Calculated properties

1. silver aluminum sulfide (P3m1, #156), -1% uniaxial strain along [1-100]: PBE+D3(BJ) mean electron mass 0.20 m_e
2. Na2BiVO6 (R3, #146): DFT (PBE) mean electron mass 1.14 m_e
3. PbTi2SnO6 (P4/mmm, #123): DFT (PBE) (remark: doubtful) mean electron mass 0.65 m_e
4. W4Se5Te3 (Cm, #8): optB88-vdW (remark: doubtful: the k-points may have missed a band edge, or a crossing of bands) mean electron mass 0.47 m_e
5. GaAl2BN4 (Pm): DFT (PBE) mean electron mass 0.33 m_e
6. InAl2GaO6 (R3, #146), +1% biaxial strain in the (0001) plane: PBE+D3 mean electron mass 0.29 m_e
7. Li2TaNbO6 (C2, #5), +3.6% uniaxial strain along [010]: DFT (PBEsol) (remark: doubtful) mean electron mass 2.27 m_e
8. TiSi2O6 (C2, #5): DFT (r2SCAN) (remark: doubtful) mean electron mass 6.60 m_e
9. AsPN2Cl4 (Cm, #8), +1.5% uniaxial strain along [010]: PBE+D3(BJ) mean electron mass 3.25 m_e
10. Cu2ScAlO4 (P-6m2, #187), +3% biaxial strain in the (11-20) plane: DFT (PBEsol) mean electron mass 0.61 m_e
11. Mo2SeS3, 2D sheet: DFT (PBEsol) mean electron mass 0.51 m_e
12. copper(I) chloride, 2D sheet: DFT (LDA) mean electron mass 0.48 m_e